Simulation summary

[r²SCAN] InGaZnO4 in a low-density amorphous state at 5.24 g/cm³, In atom (bonded to 5 O; 3.80 Å from the defect) at an O vacancy holding one H (charge +1; as H on metal; the missing O was bonded to 2 In and 1 Ga; nearest metals Ga at 1.8 Å, In at 2.3 Å, In at 2.4 Å, Ga at 3.3 Å and In at 3.4 Å) (remark: such values missed their lab check, which had only other elements; a learned potential made the glass): ¹¹⁵In quadrupole coupling C_Q (eQV_zz/h) = 165 MHz, asymmetry parameter η of the electric field gradient tensor = 0.15